Computed values

transition-state theory on PBEsol with r2SCAN+rVV10's prefactor gives a single W adatom on the Cu_0.75In_0.25 top layer of Cu(111) (remark: not checked against measurements; the adatom is metastable, as it's lower once it enters or rearranges the surface; functionals disagree on its spin; the added element's arrangement is assumed; the prefactor is assumed, and may be tenfold off) a Γ_ex per path for adatom exchange with a surface atom at 25 °C of 0.0087 s⁻¹, a Γ_ex per path for adatom exchange with a surface atom at 100 °C of 6.6 s⁻¹, a Γ_ex per path for adatom exchange with a surface atom at 250 °C of 13000 s⁻¹ and a Γ_ex per path for adatom exchange with a surface atom at 400 °C of 820000 s⁻¹.
transition-state theory on PBEsol predicts that a molybdenum adatom on titanium (0001) (remark: the same calculation in r2SCAN+rVV10 missed its lab check on barriers; the program warned about an electronic state; functionals disagree on its spin; the prefactor is assumed, and may be tenfold off) has a Γ_ex per path for adatom exchange with a surface atom at 25 °C of 230 s⁻¹, a Γ_ex per path for adatom exchange with a surface atom at 100 °C of 23000 s⁻¹, a Γ_ex per path for adatom exchange with a surface atom at 250 °C of 4.1e+06 s⁻¹ and a Γ_ex per path for adatom exchange with a surface atom at 400 °C of 7.4e+07 s⁻¹.
transition-state theory on RPBE with r2SCAN+rVV10's prefactor gives a zinc adatom on aluminum (100) (remark: the same calculation in r2SCAN+rVV10 missed its lab check on barriers; the prefactor is assumed, and may be tenfold off) a Γ_ex per path for adatom exchange with a surface atom at 25 °C of 8.3e+06 s⁻¹, a Γ_ex per path for adatom exchange with a surface atom at 100 °C of 1.3e+08 s⁻¹, a Γ_ex per path for adatom exchange with a surface atom at 250 °C of 2.9e+09 s⁻¹ and a Γ_ex per path for adatom exchange with a surface atom at 400 °C of 1.6e+10 s⁻¹.
transition-state theory on PBEsol with r2SCAN+rVV10's prefactor predicts that a chromium adatom on rhodium (100) (remark: the same calculation in r2SCAN+rVV10 missed its lab check on barriers; functionals disagree on its spin; the prefactor is assumed, and may be tenfold off) has a Γ_ex per path for adatom exchange with a surface atom at 25 °C of 0.43 s⁻¹, a Γ_ex per path for adatom exchange with a surface atom at 100 °C of 170 s⁻¹, a Γ_ex per path for adatom exchange with a surface atom at 250 °C of 160000 s⁻¹ and a Γ_ex per path for adatom exchange with a surface atom at 400 °C of 6.9e+06 s⁻¹.
transition-state theory on r2SCAN+rVV10 with PBEsol's prefactor predicts that a tin adatom on molybdenum (100) (remark: this method missed its lab check on barriers; the slab's magnetism may be an artefact; the prefactor is assumed, and may be tenfold off) has a Γ_ex per path for adatom exchange with a surface atom at 25 °C of 1.2e-15 s⁻¹, a Γ_ex per path for adatom exchange with a surface atom at 100 °C of 3.7e-10 s⁻¹, a Γ_ex per path for adatom exchange with a surface atom at 250 °C of 0.00069 s⁻¹ and a Γ_ex per path for adatom exchange with a surface atom at 400 °C of 2.1 s⁻¹.
transition-state theory on RPBE with PBEsol's prefactor predicts that a single W adatom on two layers of pseudomorphic Ti on Ta(110) (remark: not checked against measurements; the added element's arrangement is assumed; the prefactor is assumed, and may be tenfold off) has a Γ_ex per path for adatom exchange with a surface atom at 25 °C of 0.0011 s⁻¹, a Γ_ex per path for adatom exchange with a surface atom at 100 °C of 1.5 s⁻¹, a Γ_ex per path for adatom exchange with a surface atom at 250 °C of 5500 s⁻¹ and a Γ_ex per path for adatom exchange with a surface atom at 400 °C of 520000 s⁻¹.
transition-state theory on PBEsol predicts that a single In adatom on Pd(100) (remark: the same calculation in r2SCAN+rVV10 missed its lab check on barriers; the prefactor is assumed, and may be tenfold off) has a Γ_ex per path for adatom exchange with a surface atom at 25 °C of 0.00025 s⁻¹, a Γ_ex per path for adatom exchange with a surface atom at 100 °C of 0.44 s⁻¹, a Γ_ex per path for adatom exchange with a surface atom at 250 °C of 2200 s⁻¹ and a Γ_ex per path for adatom exchange with a surface atom at 400 °C of 250000 s⁻¹.